crystal  symmetry  system  method  O adsorption energy (RPBE) [eV]
TiMoB2  Amm2  (001) surface  RPBE  -1.87